{"compound": "MgAl2Se4", "space_group": "R-3m", "method": "r2SCAN+rVV10", "principal EFG component V_zz at the Mg site [×10²¹ V/m²]": -0.128, "asymmetry parameter η of the Mg EFG tensor": 0.00, "size of the Mg NMR quadrupolar coupling C_Q [MHz]": 0.617, "max. NQR freq. (Mg) [MHz]": 0.185, "principal EFG component V_zz at the Al site [×10²¹ V/m²]": -2.34, "asymmetry parameter η of the Al EFG tensor": 0.00}
{"compound": "Tl3TbTm2Se6", "space_group": "C2/m, no. 12", "method": "r2SCAN+rVV10", "Tl 6s PDOS per atom integrated over occupied states": 1.9, "band center ε_6s − E_VBM of occupied Tl states [eV]": -5.04, "Tl 6p PDOS per atom integrated over occupied states": 0.9, "Tb 5d PDOS per atom integrated over occupied states": 1.8, "Tm 5d PDOS per atom integrated over occupied states": 1.8, "Se 4p PDOS per atom integrated over occupied states": 4.6}